Computed values

Formula; Space group; Theory; net magnetization [μ_B/atom]
cubic Al3Co4Si; No. 229; HSE06; 0.30